{"formula": "diffusion of the pair of substitutional S and a vacancy on Si sites along the coincidence interface of tetragonal MoSi2(110) with Ta-terminated WC-type TaN(0001)", "case": "4:9 surface unit cells, twist angle 0.1°, in-plane strain in TaN of 2.8% and 2.5%", "xc": "RPBE", "remark": "the same calculation in r2SCAN missed its lab check; an idealized interface", "segregation energy from the same defect in bulk MoSi2 (negative if bound) [eV]": -1.94}
{"formula": "Q³ α-cristobalite SiO2(101) surface (4.9 SiOH nm⁻²)", "case": "band of the bend of OH bonded to Si (mixed with the Si-O stretch of OH bonded to Si; motion of the slab's own bonds; 4 modes per cell) at the reacting site after the step O-H* + SiMe3Cl → O-SiMe2Cl* + CH4, 1.6 nm² per periodic cell", "xc": "r2SCAN+rVV10", "remark": "the product may have lower forms", "share of the named motion in the band [%]": 53}
{"formula": "amorphous In2O3", "case": "In atom (neighbours O at 2.07, 2.08, 2.12, 2.17 and 2.21 Å; nearest metal In at 3.12 Å; 2.23 Å from the defect) at an O vacancy (charge +2; the missing O was bonded to 3 In; nearest metals In at 2.0 Å, In at 2.1 Å, In at 2.2 Å, In at 3.4 Å and In at 3.6 Å)", "xc": "DFT-r2SCAN", "remark": "not checked against measurements; a learned potential made the glass; without the cell's charged background, about 0.2 eV higher per unit of positive charge; with the core hole its sign may differ", "initial-state In 1s binding-energy shift (relative to its element's mean in the defect-free film) [eV]": 0.03, "initial-state In 1s binding-energy shift (relative to the same atom without the defect) [eV]": 0.39}
{"formula": "ReCl5 + CH3CH(CH3)OH → Re(CH3CH(CH3)O)Cl4 + HCl (protonolysis, gas phase)", "xc": "PW6B95-D3(BJ)//ωB97X-D3(BJ)", "remark": "the same calculation in ωB97M-V missed its lab check on transition metals' reaction enthalpies; strong spin-orbit coupling is left out", "reaction enthalpy at 298 K [kJ/mol]": -33.0}
{"formula": "CCHNH* → CCHN* + H* on Co/Si-terminated CoSi2(110)", "xc": "RPBE//rev-vdW-DF2", "remark": "not checked against measurements", "reaction energy (each species adsorbed separately) [eV]": 0.22}
{"formula": "clean (2×1)-reconstructed Ge0.875Sn0.125(001) under −1.9% epitaxial strain, matched to Ge", "case": "reaction SiH3CH3(g) → SiH2CH3* + H* (dissociative adsorption) at the two atoms of one dimer (bare Ge and bare Ge), in-plane supercell area 2.56 nm²", "xc": "r2SCAN+rVV10", "remark": "one random arrangement of the alloy", "length of the new Si-Ge bond in the product [Å]": 2.37, "length of the new H-Ge bond in the product [Å]": 1.54}
{"formula": "H interstitial in 3:1:2 (In:Si:Zn) amorphous In-Si-Zn oxide", "case": "site average", "xc": "HSE06 (relaxed in HSE06)", "remark": "a learned potential made the glass; not checked against measurements; in r2SCAN it would probably ionise first at some sites", "lowest single-hop barrier (charge -1, H moves among the metals) [eV]": 0.85}
{"formula": "beta-Ga2O3", "sg": "C2/m", "case": "complex formed by a N-for-O substitution and a Ga monovacancy (N_O–V_Ga), 4 O around the Ga site (mean 1.84 Å) and 3 Ga around the O site (mean 1.91 Å), M = 1 μ_B for charge +3, 0 μ_B for charge +2, charge +2 in its metastable form", "xc": "HISS", "remark": "one charge is never the lowest (negative U); the same atoms are lower as another defect; it has rearranged away from the named sites; such values missed their lab check", "vertical emission energy if radiative (electron capture at charge +3) [eV]": 0.64, "vertical photoionization energy (electron release from charge +2) [eV]": 4.85}
{"formula": "a free-standing (112) film of 8 cation layers cut from tetragonal (P42/nmc) HfO2", "case": "indexed on a 3.6 × 3.6 × 5.2 Å cell, with 3 × (O replaced by 2 F) on each face per 36 Å² cell", "xc": "r2SCAN+rVV10", "remark": "not checked against measurements; it may have no barrier to the lower form; only metastable", "mean bond length in cation layer 1 (counted from the face with the higher vacuum level) [Å]": 2.051, "mean bond length in cation layer 2 (counted from the face with the higher vacuum level) [Å]": 2.126, "mean bond length in cation layer 3 (counted from the face with the higher vacuum level) [Å]": 2.155, "mean bond length in cation layer 4 (counted from the face with the higher vacuum level) [Å]": 2.129, "mean bond length in cation layer 5 (counted from the face with the higher vacuum level) [Å]": 2.143, "mean bond length in cation layer 6 (counted from the face with the higher vacuum level) [Å]": 2.160}
{"formula": "amorphous 2:1:2 indium-gallium-zinc oxide", "case": "O atom (bonded to 3 In and 1 Ga; 2.82 Å from the defect) at interstitial H (charge -1; as a hydroxyl; nearest metals In at 2.6 Å, In at 2.6 Å, Zn at 2.8 Å, In at 2.9 Å and Zn at 3.1 Å)", "xc": "DFT-r2SCAN", "remark": "such values missed their lab check; a learned potential made the glass; it may ionize in a larger cell; metals trap two of the electrons, and in HSE06 such forms are almost never as stable as charge +1", "quadrupole coupling C_Q of ¹⁷O [MHz]": -2.71, "field-gradient asymmetry η": 0.76}
{"formula": "atomic Si adsorbed on Si-terminated Mo3Si(110) precovered with 17.7 F per nm²", "case": "1.35 nm² cell", "xc": "rev-vdW-DF2", "remark": "this method missed its lab check on clean surfaces; the surface itself rearranges; the layer rearranges into a higher form than its reference, and a lower one may exist; an adsorbed state may be short-lived", "formation energy (against SiH4(g) and H2(g)) [eV]": 2.67, "change in adsorption energy from the clean surface (positive if weaker) [eV]": 3.25}
{"formula": "amorphous In-Ga-Zn oxide (In:Ga:Zn = 2:1:3)", "case": "10 O atoms (those within 4 Å of the defect) at interstitial H (charge -1; as H on metal; nearest metals In at 1.8 Å, Zn at 2.4 Å, Zn at 2.5 Å, In at 2.8 Å and Zn at 3.0 Å)", "xc": "DFT-r2SCAN", "remark": "not checked against measurements; a learned potential made the glass; usually not the lowest form at this charge; without the cell's charged background, about 0.2 eV higher per unit of positive charge", "mean initial-state O 1s binding-energy shift (relative to the same atoms without the defect) [eV]": -0.08}
{"formula": "dissociation of adsorbed MoOF4 into adsorbed MoF4 and O on Al-precovered Mo(110) (14.3 Al atoms per nm²)", "case": "slab cell with a surface area of 1.12 nm²", "xc": "harmonic transition-state theory on rev-vdW-DF2", "remark": "this method missed its lab check on clean surfaces' barriers; an adsorbed state may be short-lived; it may split as it lands; the barrier may be far too high, as the path may not begin at the reactant's lowest pose; the barrier may be far too high, as the top wasn't joined to the reactant; no saddle, as the path falls straight to the products; may be too fast, as any rise to the separated fragments isn't counted", "log10 of the forward rate constant in s⁻¹ (200 °C)": 8.0, "log10 of the forward rate constant in s⁻¹ (300 °C)": 8.7, "log10 of the forward rate constant in s⁻¹ (400 °C)": 9.2}
{"formula": "the aqueous equilibrium [WO(OH)3(H2O)2] + C2H4O2 ⇌ [WO(C2H3O2)(OH)2(H2O)2] + H2O", "case": "ligand, in any protonation state: acetate", "xc": "ωB97M-V/SMD//B3LYP-D4 with no outer waters", "remark": "not checked against measurements, and ωB97M-V/SMD's mean absolute error on binding constants is 9.3 log units", "log10 of the equilibrium constant at 25 °C": 2.9, "standard Gibbs energy of reaction at 25 °C [kJ/mol]": -16.7}
{"formula": "diffusion of self-interstitial Ir in the plane of the Σ3 (112)/[1-10] symmetric tilt GB in IrAl (CsCl prototype)", "xc": "DFT-r2SCAN", "remark": "not checked against measurements", "segregation energy from the same defect in bulk IrAl (negative if bound) [eV]": -2.47}
{"formula": "WO2Cl2 + SiH2I2 → WO2ClI + SiH2ClI (gas-phase ligand exchange)", "xc": "ωB97M-V//ωB97X-D3(BJ)", "remark": "not checked against measurements", "reaction enthalpy at 298 K [kJ/mol]": -8.5, "Gibbs energy of reaction at 100 °C and 1 bar [kJ/mol]": -12.8, "Gibbs energy of reaction at 200 °C and 1 bar [kJ/mol]": -14.0, "Gibbs energy of reaction at 300 °C and 1 bar [kJ/mol]": -15.1, "Gibbs energy of reaction at 400 °C and 1 bar [kJ/mol]": -16.2}
{"formula": "vacant N site near the interface of Si3N4 on both polar faces of GaN", "case": "3.7 Å into amorphous Si3N4 from interface 2 (N face, (000-1), of GaN), site bonded to 3 Si", "xc": "DFT-r2SCAN", "remark": "one site in one model; includes a wider rearrangement of the stack; the carrier is trapped on other atoms nearby; not converged with the cell's size; the same calculation in HSE06 missed its lab check", "transition level above valence band of GaN (0/-1) [eV]": 1.24}
{"formula": "gas-phase ion-pair formation e⁻ + SbH(tBu)2 → SbH(tBu)⁻ + tBu⁺ + e⁻", "xc": "CCSD(T)//ωB97X-D3(BJ)", "remark": "not checked against measurements", "thermochemical threshold energy at 0 K [eV]": 7.62}
{"formula": "polar orthorhombic (Pca21) HfO2 with S on 6.25% of the anion sites", "case": "stress-free, Hf32O60S4 cell, uniform polarization reversal with oxygen crossing the cation planes, through Pbcm", "xc": "DFT-r2SCAN", "remark": "the same calculation in r2SCAN+rVV10 missed its lab check; real films switch at far lower fields", "intrinsic coercive field from the path's steepest slope (forward) [MV/cm]": 12.7, "intrinsic coercive field from the path's steepest slope (backward) [MV/cm]": 12.7}
{"formula": "AlH(CH3)2 adsorbed on Al/Ni-terminated NiAl(110) precovered with 1.2 iPr-amd per nm²", "case": "1.64 nm² cell, iPr-amd: N,N'-diisopropylacetamidinate", "xc": "optB88-vdW//rev-vdW-DF2", "remark": "the same calculation in rev-vdW-DF2 missed its lab check on clean surfaces; the clean surface's cell may differ in width", "change in adsorption energy from the clean surface (positive if weaker) [eV]": -0.04}
{"formula": "a free-standing (111) film of 6 cation layers cut from monoclinic (P21/c) ZrO2", "case": "bare, doped with 1 La for Zr and 1 interstitial H per 49 Å² cell, dopants in the second cation layer", "xc": "one-shot HSE06 on r2SCAN+rVV10 orbitals and geometries", "remark": "the same calculation in r2SCAN+rVV10 missed its lab check", "segregation energy from the film's middle (negative if favorable) [eV per La]": -0.909}
{"formula": "Ag in place of Cu at a Σ5 symmetric tilt grain boundary in FCC Cu (boundary plane (210), tilt axis [001])", "case": "boundary decorated with one Ag atom per 0.14 nm², elongated along its normal at 0 K with the cross-section held fixed, bicrystal cell of 30 sites, smallest width 3.6 Å, interboundary distance 12 Å", "xc": "RPBE", "remark": "not checked against measurements", "change in the ideal tensile strength from the clean boundary's [%]": -23.7}
{"formula": "the product complex of the gas-phase ligand exchange Rh(hfac)(CO)2 + Al(CH3)2Cl → RhCl(CO)2 + Al(hfac)(CH3)2", "case": "singlet; hfac: hexafluoroacetylacetonate", "xc": "r2SCAN-D4//ωB97X-D3(BJ)", "remark": "not checked against measurements", "enthalpy at 298 K relative to the separated reactants [kJ/mol]": -131.6}
{"formula": "aqueous cleavage of the Si-Si bond of SiF2-Si on an edge of a ten-atom cage cut from silicon and capped with H, as on a (100) face (a cluster model of silicon) by acid hydrolysis with H3O⁺", "case": "extra explicit waters: 3, etchant: 1 M, mechanism: associative", "xc": "LC-ωPBE-D3(BJ)/SMD//B3LYP-D4", "remark": "this method missed its lab check; probably too high, as the hydronium must stay beside the bond", "Gibbs energy of the reactant complex relative to the separated reactants (25 °C) [kJ/mol]": 39.0, "Gibbs energy of the first intermediate relative to the separated reactants (adduct, 25 °C) [kJ/mol]": 67.3, "Gibbs energy of the second intermediate relative to the separated reactants (adduct, 25 °C) [kJ/mol]": 85.0, "Gibbs energy of the third intermediate relative to the separated reactants (with the bond broken and a new group on the center, 25 °C) [kJ/mol]": 136.2, "Gibbs energy of the product complex relative to the separated reactants (25 °C) [kJ/mol]": -36.9}
{"formula": "zinc-blende ZnSe", "case": "Si-for-Zn substitution (Si_Zn), charge state +2", "xc": "DFT-r2SCAN", "distance from Si to Se (the 4 nearest Se) [Å]": 2.32, "stretching force constant between Si and Se (the 4 nearest Se) [eV/Å²]": 6.7}
{"formula": "CdF2 (bulk)", "sg": "Fm-3m", "case": "etch reaction CdF2(s) + TMEDA(g) → CdF2(TMEDA)(g) (TMEDA = tetramethylethylenediamine)", "xc": "rev-vdW-DF2//r2SCAN+rVV10", "remark": "only r2SCAN+rVV10 has a lab check's verdict", "overall reaction energy per atom removed [eV]": 1.11}
{"formula": "S in place of Si at the coincidence heterointerface of tetragonal MoSi2(110) and pure Ti(0001)", "case": "solute at the most open Si position (substitutional), 0.71 nm² per solute, 4:9 matched surface cells, 0.1° in-plane twist, 2.8% and 2.5% strain on Ti", "xc": "DFT-r2SCAN", "remark": "not checked against measurements; an idealized interface, with no sites tried inside the Ti; a lower structure may exist; a lower, rearranged form isn't counted", "segregation energy from a substitutional site in bulk MoSi2 (negative if bound) [eV]": -1.16}
{"formula": "amorphous Si2N2O with 1.7 NH2, 3.4 OH and 3.4 NH per nm²", "case": "C atom (bonded to 3 H and Al; one of 2 alike) of intact adsorbed AlMe2Cl, coverage 0.85 per nm²", "xc": "PBEsol ΔSCF on r2SCAN+rVV10 geometries", "remark": "its lab check passed, but had no case like this; one small patch, and a learned potential made the glass; the surface is metastable, as it has a lower form", "core-level C 1s binding energy (from the vacuum level of the adsorbate-free surface, calibrated to one measured line) [eV]": 288.01}
{"formula": "a shorted capacitor of wurtzite Al0.67Sc0.33N (0001) between Mo(110) electrodes", "case": "8 cation planes thick, ordered alloy with zigzag chains of the rarer cation, bcc Mo strained to fit the film, abrupt single-domain model, with 1/3 N removed and 1/3 O added for each outermost cation at its top interface, polarized toward the top interface", "xc": "PBEsol on r2SCAN+rVV10 geometries", "remark": "the same calculation in HSE06 missed its lab check", "electron barrier (interface that the polarization points away from) [eV]": 0.78, "electron barrier (interface that the polarization points toward) [eV]": 0.64, "hole barrier (interface that the polarization points away from) [eV]": 2.01, "hole barrier (interface that the polarization points toward) [eV]": 2.15}
{"formula": "rock-salt PbS", "case": "interstitial Fe (Fe_i)", "xc": "r2SCAN+rVV10 with HSE06 band edges", "remark": "a lower state may be missing; spin-orbit coupling matters here, and is left out; less sure for a partly filled d or f shell; a charge may not be stable; this method missed its lab check", "transition level above valence band (+3/+2) [eV]": 0.15, "transition level below conduction band (+3/+2) [eV]": 0.66}
{"formula": "gas-phase ion-pair formation e⁻ + BMe2(Me-amd) → BMe(Me-amd)⁺ + CH3⁻ + e⁻", "case": "Me-amd: N,N'-dimethylacetamidinato", "xc": "ωB97M-V//ωB97X-D3(BJ)", "remark": "not checked against measurements", "thermochemical threshold energy at 0 K [eV]": 8.39}
{"formula": "β-Si3N4", "sg": "P63/m", "case": "Hg-for-Si substitution (Hg_Si), charge -1, spin 1/2, about Cs symmetry, nucleus: N with 3 Si at 1.73 to 1.74 Å, 2.58 Å from the atom with the most spin", "xc": "r2SCAN on HSE06 geometries", "remark": "in a test radical the isotropic part was over 25% off the all-electron value", "isotropic ¹⁴N hyperfine coupling a [MHz]": 10.4, "axial ¹⁴N hyperfine coupling b (A∥ = a + 2b) [MHz]": 4.48}